Simulation summary

amorphous InGaZnO4, Ga atom (with a share of the trapped electrons; neighbours O at 1.89, 1.90 and 1.91 Å; nearest metal Zn at 2.46 Å; 2.65 Å from the defect) at interstitial H (charge -1; as a hydroxyl; nearest metals In at 2.6 Å, Zn at 2.6 Å, Ga at 2.7 Å, In at 2.7 Å and In at 2.7 Å) | LAK on r²SCAN geometries (remark: such values missed their lab check; a learned potential made the glass; metals trap two of the electrons, and in HSE06 such forms are almost never as stable as charge +1) | ⁷¹Ga quadrupolar coupling constant C_Q -21.6 MHz | asymmetry parameter of the nuclear quadrupole interaction 0.45